{"compound": "NaPbLaCl6", "space_group": "P3", "method": "r2SCAN+rVV10", "static dielectric constant κ": 16.3}
{"compound": "LuLiO₂", "space_group": "I4₁/amd", "method": "DFT (r2SCAN)", "static dielectric constant κ": 21.7}
{"compound": "NaLiNb2O6", "space_group": "Pc", "method": "DFT (r2SCAN)", "static dielectric constant κ": 35.6}
{"compound": "titanium trisulfide", "space_group": "P2₁/m", "method": "DFT (r2SCAN)", "static dielectric constant κ": 13.0}
{"compound": "InCs₃F₆", "space_group": "P2₁/c", "method": "DFT (r2SCAN)", "static dielectric constant κ": 7.6}
{"compound": "SrO", "space_group": "P-6m2", "method": "DFT (r2SCAN)", "static dielectric constant κ": 14.8, "lab value": "SrO (Fm-3m): static permittivity 13"}
{"compound": "KSbS₂", "space_group": "C2/c", "method": "DFT (r2SCAN)", "static dielectric constant κ": 16.1}
{"compound": "TiCsF₅", "space_group": "P4/mmm", "method": "DFT (PBEsol)", "static dielectric constant κ": 16.8}
{"compound": "Be₂SrAs₂", "space_group": "P3̄m1", "method": "r2SCAN+rVV10", "static dielectric constant κ": 14.5}
{"compound": "rhabdophane-type samarium orthophosphate", "method": "DFT (r2SCAN)", "static dielectric constant κ": 8.0, "lab value": "SmPO4 (P21/c): static permittivity 11.1 (ceramic, microwave frequency)"}
{"compound": "BeK₂B₂O₅", "space_group": "C2", "method": "DFT (r2SCAN)", "static dielectric constant κ": 5.7}
{"compound": "NaOH·H₂O", "space_group": "Cc", "method": "DFT (r2SCAN)", "static dielectric constant κ": 5.4}
{"compound": "TlIF₄", "space_group": "C2/m", "method": "hybrid DFT (HSE06)", "static dielectric constant κ": 11.6}
{"compound": "Ba₄Sb₂O", "space_group": "I4mm", "method": "r2SCAN+rVV10", "static dielectric constant κ": 22.0}
{"compound": "K3V(O2)4", "space_group": "I-42m", "method": "DFT (r2SCAN)", "static dielectric constant κ": 9.4}
{"compound": "CsRa2LuS4", "space_group": "Cmmm", "method": "r2SCAN+rVV10", "static dielectric constant κ": 14.0}
{"compound": "BeRbAs", "space_group": "C2/m", "method": "hybrid DFT (HSE06)", "static dielectric constant κ": 9.5}
{"compound": "LiBe2AlS4", "space_group": "I-42m", "method": "DFT (r2SCAN)", "static dielectric constant κ": 7.1}
{"compound": "WGaCs₃O₆", "space_group": "Cmc2₁", "method": "DFT (r2SCAN)", "static dielectric constant κ": 8.1}
{"compound": "Nb₂O₇Te", "space_group": "P2₁2₁2₁", "method": "r2SCAN+D4", "static dielectric constant κ": 24.7}
{"compound": "Y₃O₄Br", "space_group": "R3̄m", "method": "DFT (r2SCAN)", "static dielectric constant κ": 21.7}
{"compound": "cesium selenocyanate", "space_group": "Pnma", "method": "r2SCAN+rVV10", "static dielectric constant κ": 5.1}
{"compound": "Sn₂SeBr₂", "space_group": "C2/m", "method": "r2SCAN+rVV10", "static dielectric constant κ": 70.0}
{"compound": "Ti₂TmNaO₆", "space_group": "Pmn2₁", "method": "r2SCAN+rVV10", "static dielectric constant κ": 75.9}
{"compound": "molybdenum diselenide", "space_group": "R3m", "method": "HSE06+D3", "static dielectric constant κ": 13.9, "lab value": "MoSe2 (2H, P63/mmc): static permittivity 17.8 (in the basal plane, infrared reflectivity)"}
{"compound": "PdGeS", "space_group": "R3", "method": "DFT (r2SCAN)", "static dielectric constant κ": 30.2}
{"compound": "La2Zr2O7", "space_group": "Fd-3m", "method": "DFT (r2SCAN)", "static dielectric constant κ": 30.2, "lab value": "static permittivity 25 (ceramic)"}
{"compound": "barium azide", "space_group": "C2/m", "method": "hybrid DFT (HSE06)", "static dielectric constant κ": 7.6, "lab value": "Ba(N3)2 (P21/m): static permittivity 7.7"}
{"compound": "MgAc₂O₄", "space_group": "I4/mmm", "method": "DFT (r2SCAN)", "static dielectric constant κ": 35.3}
{"compound": "magnesium thiocyanate", "space_group": "P2₁/c", "method": "DFT (r2SCAN)", "static dielectric constant κ": 7.4}
{"compound": "Tc5ZnGa3Si6", "space_group": "P-1", "method": "DFT (r2SCAN)", "static dielectric constant κ": 45.6}
{"compound": "ScLiRb₂F₆", "space_group": "P4/mmm", "method": "DFT (r2SCAN)", "static dielectric constant κ": 14.2}